Simulation summary

According to DFT (PBEsol), Nb6ZnBi2 (space group P-62m) has an elastic constant C33 of 202.4 GPa, an elastic constant C44 of 53.83 GPa, a Poisson's ratio (Hill average) of 0.348, a longitudinal speed of sound in a polycrystal of 4.543 km/s, a transverse speed of sound in a polycrystal of 2.192 km/s and an elastic Debye temperature of 274.6 K.

At the rev-vdW-DF2 level, In₂S₂Se (space group No. 166) (constrained to the Sb₂S₂Se lattice) shows an elastic constant C33 of 10.82 GPa, an elastic constant C44 of 9.14 GPa and a Poisson's ratio (Hill average) of 0.185.

According to HSE06 hybrid DFT, GaCd₂CuTe₄ (space group No. 121) has an elastic constant C33 of 66.77 GPa, an elastic constant C44 of 26.02 GPa, a Poisson's ratio (Hill average) of 0.306, a longitudinal speed of sound in a polycrystal of 3.461 km/s, a transverse speed of sound in a polycrystal of 1.830 km/s and an elastic Debye temperature of 193.1 K.

At the r2SCAN meta-GGA level, W₅Mo₂ (space group No. 166) shows an elastic constant C33 of 479.6 GPa, an elastic constant C44 of 160.4 GPa, a Poisson's ratio (Hill average) of 0.291, a longitudinal speed of sound in a polycrystal of 5.495 km/s, a transverse speed of sound in a polycrystal of 2.982 km/s and an elastic Debye temperature of 394.3 K.